First-principles data

N on O's site next to Zn on Ga's site in InGaZnO4 (space group P2/m) (with its cations ordered, on the O site with 2 Ga + 2 Zn neighbours at a mean 1.99 Å, net spin 2 μB at charge +2 and 1 μB at charge +1, in a metastable form at charge +2) was studied in HSE06 (remark: one charge is never the lowest (negative U)), where its ΔQ (+2/+1) equals 4.63 amu^½ Å and its largest atomic displacement between the +2 and +1 charge states equals 0.40 Å.
Within DD-r2SCAN, a V_O center in quartz-type germania (net spin 0 μB at charge +2 and 1 μB at charge +1) (remark: one charge is never the lowest (negative U); an unsure charge correction) is found to have a ΔQ (+2/+1) of 12.52 amu^½ Å and a largest atomic displacement between the +2 and +1 charge states of 1.26 Å.
Co on Si's site in Si2N2O (space group Cmc21) (net spin 6 μB at charge +1 and 5 μB at charge 0) was studied in HISS, where its ΔQ (+1/0) equals 2.51 amu^½ Å and its largest atomic displacement between the +1 and 0 charge states equals 0.24 Å.
Pd on C's site in C (space group Fd-3m) (net spin 3 μB at charge -1 and 2 μB at charge -2) was studied in HSE06, where its ΔQ (-1/-2) equals 1.24 amu^½ Å and its largest atomic displacement between the -1 and -2 charge states equals 0.10 Å.
Within HSE06, Sc_Al-V_Al in aluminum nitride (net spin 2 μB at charge -1 and 1 μB at charge -2) is found to have a ΔQ (-1/-2) of 1.32 amu^½ Å and a largest atomic displacement between the -1 and -2 charge states of 0.17 Å.
Within HISS, Hf on Si's site next to a vacancy of N in β-Si3N4 (space group P63/m) (on the N site with 3 Si neighbours at a mean 1.74 Å, net spin 1 μB at charge -2 and 0 μB at charge -3) is found to have a ΔQ (-2/-3) of 2.15 amu^½ Å and a largest atomic displacement between the -2 and -3 charge states of 0.34 Å.
A F_O center in wurtzite beryllia (space group No. 186) (net spin 0 μB at charge +1 and 1 μB at charge 0) was studied in DD-r2SCAN (remark: one charge is never the lowest (negative U)), where its ΔQ (+1/0) equals 2.78 amu^½ Å and its largest atomic displacement between the +1 and 0 charge states equals 0.53 Å.
Within HSE06, Bi_Ge-C_Ge in germanium (net spin 1 μB at charge 0 and 0 μB at charge -1) is found to have a ΔQ (0/-1) of 2.01 amu^½ Å and a largest atomic displacement between the 0 and -1 charge states of 0.28 Å.